2H-AlN, Ca<sub>Al</sub>-Mg<sub>Al</sub> pair, charge -1, spin 1/2, about Cs symmetry, nucleus: N with 4 Al at 1.86 to 1.91 Å, 2.8 Å from the atom with the most spin, mean of 2 alike by HSE -> p contribution to the site's PAW-sphere spin magnetisation 0.035 electrons